DFT results

zircon-type hafnium orthosilicate, B on the Si site paired with F on the O site, charge -1, spin 1/2, about Cs symmetry, nucleus: F with 2 Hf at 2.06 to 2.18 Å, part of the defect, 2.64 Å from the atom with the most spin; HSE06 hybrid DFT (remark: this charge is never the stable one; in a test radical the isotropic part was over 25% off the all-electron value); principal value of A(¹⁹F) with the smallest magnitude: 0.85 MHz; principal fluorine-19 hyperfine coupling of intermediate magnitude: -3.75 MHz; ¹⁹F hyperfine A-tensor eigenvalue with the largest absolute value: -3.94 MHz; core-electron contribution A1c to the ¹⁹F Fermi contact term: 0.17 MHz